Calculated properties

Q: What does r2SCAN give for trigonal AlCo2Si2 in P-3m1?
A: The density of states within about 0.4 eV of the Fermi energy is 0.324 states/eV per atom.

Q: What does r²SCAN+SOC give for a neutral tungsten monovacancy (V_W) in tetragonal Mo6NbW in P4/mmm (32-atom cell)?
A: The density of states within about 0.4 eV of the Fermi energy is 0.593 states/eV per atom.

Task: estimate the SG4 result for Ga substituting for In in Lu2Ni2In in P4/mbm (1 in 6).
Answer: density of states within about 0.4 eV of the Fermi energy 0.689 states/eV per atom

Task: estimate the LDA result for a neutral indium self-interstitial (In_i) in trigonal InIr2O6 in P-31m (27-atom cell).
Answer: density of states within about 0.4 eV of the Fermi energy 0.536 states/eV per atom, net spin magnetisation per cell 0.002 Bohr magnetons and largest on-site spin moment 0.003 Bohr magnetons

Task: estimate the PBEsol result for a boron atom occupying a carbon lattice site (B_C) in tetragonal CNi6Zn2 in P4/mmm (1 in 4).
Answer: density of states within about 0.4 eV of the Fermi energy 0.696 states/eV per atom

Q: What does PBEsol give for a tin atom occupying an arsenic lattice site (Sn_As) in tetragonal As2La2O2PdZn in P-4m2 (1 in 8)?
A: The density of states within about 0.4 eV of the Fermi energy is 0.335 states/eV per atom.

Q: What does LDA give for hexagonal B6TaTi2 in P6/mmm?
A: The density of states within about 0.4 eV of the Fermi energy is 0.226 states/eV per atom.

Task: estimate the r²SCAN+SOC result for a lead atom occupying a titanium lattice site (Pb_Ti) in cubic titanium trialuminide (6.25% Pb).
Answer: density of states within about 0.4 eV of the Fermi energy 0.510 states/eV per atom